We ran LAK on r²SCAN geometries on a Zn atom (bonded to 4 O; 3.29 Å from the defect) at an O vacancy (charge 0; the missing O was bonded to 2 In and 2 Zn; nearest metals Zn at 1.7 Å, In at 2.2 Å, In at 2.6 Å, Zn at 3.0 Å and Ga at 3.1 Å) in amorphous In-Ga-Zn oxide (In:Ga:Zn = 1:1:2) (remark: such values missed their lab check; a learned potential made the glass) and found that its ⁶⁷Zn quadrupole coupling C_Q (eQV_zz/h) is -24.2 MHz.

We ran HSE06 on r²SCAN geometries on a Zn atom (bonded to 4 O at 1.89 to 2.10 Å) in low-density amorphous structure of InGaZnO4 at 5.24 grams per cubic centimetre (non-defective cell, melt-quench realization 7) (remark: such values missed their lab check; a learned potential made the glass) and found that its ⁶⁷Zn quadrupole coupling C_Q (eQV_zz/h) is 26.1 MHz.

When a Zn atom (bonded to 4 O; to 5 O without the defect; 3.37 Å from the defect) at an O vacancy holding two H (charge 0; as two H on metals; the missing O was bonded to 3 In and 1 Zn; nearest metals In at 2.1 Å, Zn at 2.1 Å, In at 2.2 Å, In at 2.6 Å and Zn at 2.9 Å) in a-InZnO (In:Zn = 1:3) is calculated with HSE06 on r²SCAN geometries (remark: such values missed their lab check; a learned potential made the glass), the ⁶⁷Zn quadrupole coupling C_Q (eQV_zz/h) is 18.5 MHz.

When a Zn atom (bonded to 3 O; to 4 O without the defect; 1.98 Å from the defect) at an O vacancy (charge 0; the missing O was bonded to 1 Ga and 3 Zn; nearest metals Zn at 1.5 Å, Ga at 1.7 Å, Zn at 2.0 Å, Zn at 3.1 Å and Zn at 3.2 Å) in a-GaZnO (Ga:Zn = 1:2) is calculated with r2SCAN (remark: such values missed their lab check; a learned potential made the glass), the ⁶⁷Zn quadrupole coupling C_Q (eQV_zz/h) is -35.3 MHz and the electric field gradient asymmetry parameter is 0.78.